Within HSE06, interstitial O near the interface of amorphous HfO2 on amorphous InGa3Zn2O8 (5.9 Å into the amorphous InGa3Zn2O8 from interface 1, bonded to 1 Ga + 1 O + 1 Zn at charge 0, bonded to 3 Ga at charge -2, Fermi level at the VBM of amorphous InGa3Zn2O8, against O2 molecules) (remark: one site in one model; includes a wider rearrangement of the stack; not converged with the cell's size; its depth differs with its charge; not checked against measurements) is found to have a formation energy (charge -2) of 4.89 eV.

Within r2SCAN, B diffusion along the Σ17 (530)[001] symmetric tilt grain boundary in bcc Mo (remark: this method missed its lab check) is found to have a migration barrier of the interstitial B (along [001]) of 2.58 eV and a migration barrier of the interstitial B (along [3-50]) of 2.70 eV.

Within TASK on r2SCAN geometries, heavily doped Si (Fd-3m) with Pb substituting for 0.781% of the host atoms (3.9×10²⁰ cm⁻³) (neutral dopants in a periodic supercell, undoped r2SCAN lattice parameters, without SOC) (remark: not checked against measurements) is found to have a shift of the valence band edge on doping (aligned at the host's cores) of 0.041 eV, a spectral weight kept by the valence band edge of 96 %, a share of the valence band edge on Pb of 3.3 %, a shift of the conduction band edge on doping (aligned at the host's cores) of -0.005 eV, a spectral weight kept by the conduction band edge of 98 % and a share of the conduction band edge on Pb of 1.3 %.

Within r2SCAN+rVV10, the reaction Sn-O + HCl → Sn-Cl + H-O of one molecule with one Sn-O bond in non-crystalline SnO$_2$ (bare site, one typical 2.05 Å bond, target Sn with 6 O neighbors, leaving O with 3 Sn neighbors, angles to the bond 102° and 130°) (remark: a learned potential made the glass) is found to have a Bader charge of the attacked Sn of 2.55 e and a Bader charge of the leaving O of -1.29 e.

Within r2SCAN on HSE06 geometries, Ir$_\text{Al}$ in AlN (charge -2, spin 1, about C3v symmetry, nucleus: N with 3 Al at 1.82 to 1.83 Å and 1 Ir at 2.25 Å, 2.25 Å from the atom with the most spin, mean of 3 alike) (remark: in a test radical the isotropic part was over 25% off the all-electron value) is found to have an isotropic ¹⁴N hyperfine coupling a of 9.78 MHz and an axial ¹⁴N hyperfine coupling b (A∥ = a + 2b) of 2.08 MHz.

Pd$_\text{i}$ in paratellurite (TeO$_2$) was studied in HSE06, where its distance from the Pd atom to its nearest neighbour, O (charge +4) equals 1.92 Å, its distance from the Pd atom to its nearest neighbour, O (charge +2) equals 1.96 Å, its distance from the Pd atom to its nearest neighbour, O (charge +1) equals 2.07 Å and its distance from the Pd atom to its nearest neighbour, O (charge 0) equals 2.00 Å.

Within transition-state theory on HSE06-D3(BJ)//r2SCAN+rVV10, the etch step (*Ge)(*GeF)2GeF + MeOH(g) → (*Ge)(*GeF)2Ge(OCH3) + HF(g) (MeOH replacing F) on Ge(110) with a full layer of F, one on each top Ge atom (1.36 nm² supercell) (remark: r2SCAN+rVV10 missed its lab check on barriers) is found to have a log10 of the rate of crossing the barrier in s⁻¹ (from the gas at 1 Torr, per free site, 25 °C) of -0.2, a log10 of the rate of crossing the barrier in s⁻¹ (from the gas at 1 Torr, per free site, 250 °C) of 0.2, a log10 of the rate of crossing the barrier in s⁻¹ (from the gas at 1 Torr, per free site, 600 °C) of 0.6, a log10 of the rate constant of crossing the barrier in s⁻¹ (from the adsorbed state, 25 °C) of 1.6, a log10 of the rate constant of crossing the barrier in s⁻¹ (from the adsorbed state, 250 °C) of 6.1 and a log10 of the rate constant of crossing the barrier in s⁻¹ (from the adsorbed state, 600 °C) of 8.5.

Within HSE06, substitutional B on the C sublattice with added H, close to the interface of SiO$_2$ on 4H-SiC(11$\bar{2}$0) (2.2 Å on the 4H-SiC side of interface 1) (remark: one site in one model; the passivant doesn't stay bonded at the defect; its depth differs with its charge) is found to have a net spin moment (charge state +4) of 0.00 μB.

Within r2SCAN+rVV10, an adsorbed Au5 cluster on an α-cristobalite SiO$_2$(101) slab with areal densities of 2.4 nm⁻² for OSi(CH3)3 and 2.4 nm⁻² for OH (most stable configuration found, no reaction with the surface) (remark: this method missed its lab check; may include a change of the surface itself; an atom lies within the surface; the flat form isn't level) is found to have a binding energy per atom against isolated adatoms (positive if bound) of 1.53 eV, an energy to detach one atom as an isolated adatom of 1.45 eV, an energy per atom relative to the bulk metal of 1.61 eV, a binding energy per atom against free atoms (positive if bound) of 2.21 eV and an energy to split into adsorbed clusters of 3 and 2 atoms of 1.02 eV.

Within harmonic transition-state theory on RPBE//rev-vdW-DF2, the reaction Cu(CH3)* → Cu* + CH3* on Al/Cu-terminated η2-CuAl(001) (axes b < c < a) is found to have a log10 of the forward rate constant in s⁻¹ (200 °C) of 6.8, a log10 of the forward rate constant in s⁻¹ (300 °C) of 7.9, a log10 of the forward rate constant in s⁻¹ (400 °C) of 8.7 and a log10 of the backward rate constant in s⁻¹ (300 °C, per site at unit coverages) of 7.8.

gaseous LaEt2(OH) (name: diethyl(hydroxo)lanthanum) was studied in binary-encounter-Bethe (BEB) theory on G0W0 levels//ωB97X-D3(BJ) (remark: not checked against measurements), where its total electron-impact ionization cross section at 50 eV equals 20.9 Å², its total electron-impact ionization cross section at 70 eV equals 21.8 Å², its total electron-impact ionization cross section at 100 eV equals 20.9 Å², its total electron-impact ionization cross section at 200 eV equals 16.3 Å², its total electron-impact ionization cross section at 500 eV equals 9.42 Å² and its total electron-impact ionization cross section at 1000 eV equals 5.68 Å².

Within HSE06, the fluorine-on-oxygen substitutional defect in amorphous indium-gallium-zinc oxide (In:Ga:Zn molar ratio of 2:3:1) (remark: a learned potential made the glass; not checked against measurements; a lower hop is often missed; one hop doesn't show how mobile it is) is found to have a standard deviation over sites of the lowest single-hop barrier (charge +1, F moves to another place) of 0.60 eV.

Within ωB97M-V/C-PCM//B3LYP-D4, the reaction Si(SiH$_3$)F$_2$-SiH$_3$ + H2O (Si-Si cleavage, aqueous, Si cluster model) (2 additional explicit water molecules, pure water, associative mechanism) (remark: this method missed its lab check) is found to have a Gibbs energy barrier at 25 °C (largest rise from the reactants or any minimum reached first) of 104.5 kJ/mol and a log10 of the Eyring rate per bond in s⁻¹ (25 °C, in pure water) of -5.5.

An O atom (bonded to 3 Ga; 2.84 Å from the defect) at interstitial H (charge +1; as a hydroxyl; nearest metals Ga at 2.4 Å, Zn at 2.5 Å, In at 2.6 Å, In at 2.8 Å and Zn at 3.4 Å) in amorphous multicomponent oxide with In, Ga and Zn cations in a mole ratio of 1:4:1 was studied in r2SCAN (remark: such values missed their lab check; a learned potential made the glass), where its quadrupole coupling C_Q of ¹⁷O equals 5.60 MHz and its field-gradient asymmetry η equals 0.39.

Within optB88-vdW on rev-vdW-DF2 geometries, an ordered monolayer of the alcohol C10H5F17O (R-OH → RO* + ½ H2, R = 1H,1H,2H,2H-perfluorodecyl) on bare Pt(111) (remark: not checked against measurements; a small difference, which magnifies errors) is found to have a reaction energy per added molecule (on going from 2.50 to 3.00 per nm², negative if favourable) of -0.6 eV and a reaction energy per added molecule (on going from 3.00 to 3.75 per nm², negative if favourable) of -0.8 eV.

An O atom (neighbours In at 2.07 Å (which has 5 O), In at 2.08 Å (5 O), In at 2.24 Å (6 O)) in amorphous indium-gallium oxide (2:1 In:Ga) (defect-free quenched configuration #5, spectral broadening 1 eV, measured ZnO peak used as the energy calibration standard) was studied in LAK with a full core hole on r2SCAN geometries (remark: such values missed their lab check; a learned potential made the glass), where its onset of the O K-edge absorption (where the cross-section reaches 0.25 Mb) equals 530.64 eV, its centroid of the O K-edge absorption (over 528 to 548 eV) equals 538.23 eV, its peak energy of the O K-edge absorption (1st of 3 peaks) equals 532.7 eV, its peak energy of the O K-edge absorption (2nd of 3 peaks) equals 537.1 eV and its peak energy of the O K-edge absorption (3rd of 3 peaks) equals 539.8 eV.